crystal; space group; experiment; method; result
LiRuAs; P4/nmm; -; PBE; "density 6.09 g/cm³; energy above competing phases -70 meV/atom; cohesive energy 4.30 eV/atom; states at Fermi level 0.34 per eV per atom"
Lu(SeO3)F; P2_1/m, No. 11; -; r2SCAN; "density 5.56 g/cm³; energy above competing phases 2 meV/atom; cohesive energy 5.25 eV/atom"
Y2PtAg; Pmc2_1, No. 26; -; r2SCAN; "density 8.61 g/cm³; energy above competing phases 11 meV/atom; cohesive energy 5.04 eV/atom; states at Fermi level 0.59 per eV per atom"
Li7TaO6; R3, No. 146; -; r2SCAN; "density 4.22 g/cm³; energy above competing phases 35 meV/atom; cohesive energy 4.95 eV/atom"
CaPb2Bi2Sb2; R-3m, No. 166; -; r2SCAN; "density 7.66 g/cm³; energy above competing phases -3 meV/atom; cohesive energy 2.86 eV/atom; states at Fermi level 0.06 per eV per atom"
KGeAs; R3m; -; r2SCAN; "density 3.78 g/cm³; energy above competing phases 35 meV/atom; cohesive energy 2.93 eV/atom"
KBiSe2; Fdd2, No. 43; -; r2SCAN+rVV10; "density 5.32 g/cm³; energy above competing phases 64 meV/atom; cohesive energy 3.08 eV/atom"
HgPo; P6_3/mmc, No. 194; HgPo (halite type, Fm-3m): density = 11.1 g/cm³; r2SCAN+rVV10; "density 11.27 g/cm³; cohesive energy 1.54 eV/atom; states at Fermi level 0.459 per eV per atom"
LiYCl4; P2/c, No. 13; -; r2SCAN+rVV10; "density 3.04 g/cm³; energy above competing phases 27 meV/atom; cohesive energy 4.35 eV/atom"
Tl4PbO3; R-3m, No. 166; -; optB86b-vdW; "density 10.10 g/cm³; energy above competing phases 39 meV/atom"
In3Se2Cl5; R3; -; r2SCAN+rVV10; "density 4.24 g/cm³; energy above competing phases 31 meV/atom; cohesive energy 3.17 eV/atom"
PdSeCl; P4_2/mmc, No. 131; -; r2SCAN+rVV10; "density 5.49 g/cm³; energy above competing phases -41 meV/atom; cohesive energy 3.38 eV/atom; states at Fermi level 0.25 per eV per atom"
LuHfO3F; P-1, No. 2; -; r2SCAN; "density 9.46 g/cm³; energy above competing phases 42 meV/atom; cohesive energy 7.28 eV/atom"
Lu2GeTe4; Fd-3m, No. 227; -; r2SCAN+rVV10; "density 6.50 g/cm³; energy above competing phases 101 meV/atom; cohesive energy 4.35 eV/atom"
Pb2SiN4; Fd-3m, No. 227; -; r2SCAN; "density 9.28 g/cm³; energy above competing phases 983 meV/atom; cohesive energy 3.66 eV/atom; states at Fermi level 0.02 per eV per atom"
ZnSO4; I-4, No. 82; ZnSO4 (Pnma): density = 3.8 g/cm³, cohesive energy = 2389 kJ/mol (standard enthalpy of atomisation at 298 K); r2SCAN; "density 2.99 g/cm³; energy above competing phases 15 meV/atom; cohesive energy 4.18 eV/atom"